First-principles data

## MoNiCu2 [P4mm]
r2SCAN-L results
D(E) averaged from about 0.2 eV below to about 0.2 eV above E$_{F}$: 0.705 states/eV per atom
average Fermi velocity: 3.458 10⁵ m/s